{"formula": "Cu2CdSiTe3S", "sg": "Cm, No. 8", "xc": "DFT (r2SCAN)", "net moment [μB/atom]": 0.00}
{"formula": "TaNb2Au", "sg": "Cmmm", "xc": "DFT-LDA", "net moment [μB/atom]": 0.00}
{"formula": "ZrPt2Cu", "sg": "Pmmn", "xc": "DFT (r2SCAN)", "net moment [μB/atom]": 0.00}
{"formula": "Cu2HgSiTeS3", "sg": "Cm, No. 8", "xc": "DFT (r2SCAN)", "net moment [μB/atom]": 0.00}